DFT results

| crystal | space group | theory | remark | net moment [μB/atom] |
|---|---|---|---|---|
| RuTeS | P213, cubic | r2SCAN+rVV10 | - | 0.00 |
| TiCo5Bi | Pmmn, orthorhombic | r²SCAN | the magnetic order is undecided | 0.99 |
| Cr3MnAl2 | P4mm, tetragonal | r²SCAN | - | 0.11 |
| KAsN2 | I-42d | r²SCAN | - | 0.00 |
| parawollastonite (CaSiO3) | P21/c, monoclinic | r2SCAN0 | - | 0.00 |
| NbPd3Te3 | Pmmn, orthorhombic | r2SCAN+rVV10 | - | 0.00 |
| CuWO3 | Cmmm, orthorhombic | r²SCAN | - | 0.00 |
| Ni2ZrRuCl12 | P2/c | r2SCAN+U+rVV10 | the magnetic order is undecided | 0.12 |
| ScNi2Al2Si | P6/mmm, hexagonal | r²SCAN | the magnetic order is undecided | 0.02 |
| Zr5FeAu2 | Cmcm, orthorhombic | r²SCAN | - | 0.00 |
| FeTe2 | C2/m, monoclinic | r2SCAN+rVV10 | - | 0.00 |
| Ba3Zn3Bi4 | R-3m, rhombohedral | r²SCAN | - | 0.00 |